r2SCAN+rVV10 gives CoIr2S5 (space group C2/m) a net magnetic moment of 0.00 μB/atom.

HSE06 gives CuMg4V2O10 (space group No. 1) a net magnetic moment of 0.06 μB/atom.

r2SCAN+U gives Cs23Ca3GdNi4F48 (space group No. 8) (remark: the magnetic order is undecided) a net magnetic moment of 0.09 μB/atom.

r2SCAN+rVV10 predicts that Cs2V2As2S (space group No. 65) has a net magnetic moment of 0.00 μB/atom.

r2SCAN+rVV10 predicts that Au4Bi2S (space group No. 11) has a net magnetic moment of 0.00 μB/atom.

r2SCAN predicts that Be2B6O11 (space group No. 1) has a net magnetic moment of 0.00 μB/atom.

r2SCAN+rVV10 gives Al4(P2S6)3 (space group No. 5) a net magnetic moment of 0.00 μB/atom.

r2SCAN gives Cr3Ni3Pd (space group No. 194) a net magnetic moment of 0.71 μB/atom.

r2SCAN gives SrMo2O6 (space group No. 1) a net magnetic moment of 0.00 μB/atom.

r2SCAN gives LaY2PdAl3Si2 (space group No. 38) a net magnetic moment of 0.00 μB/atom.

PBEsol predicts that CoSi2P3 (space group Imm2) has a net magnetic moment of 0.00 μB/atom.

r2SCAN+U+rVV10 predicts that FeTiSnO6 (space group No. 10) has a net magnetic moment of 0.00 μB/atom.